DFT results

* Sc2As (#129): r2SCAN+rVV10 cell volume per atom 19.7 A^3/atom
* Zr2V3Mn (#166): HSE06 cell volume per atom 15.6 A^3/atom